C2N2Te3 (Pnma), at 2 GPa | r2SCAN+rVV10 | electron band mass: 0.56 m_e
ScZr2As (Cmcm) | r2SCAN+D3(BJ) | mean atomic volume: 20.7 Å³ per atom
Eu2BiSb2 (Immm), [010] axis strained uniaxially by +2% | DFT (PBEsol) | a: 4.356 Å | lattice parameter b: 7.833 Å | unit-cell edge length c: 8.780 Å | theoretical density: 8.385 g/cm3 | mean NN distance: 3.210 Å | shortest Bi–neighbor distance in the first coordination shell: 3.200 Å
C10H14O4Pt (P-1) | hybrid DFT (HSE06) (remark: doubtful) | electron band mass: 2.56 m_e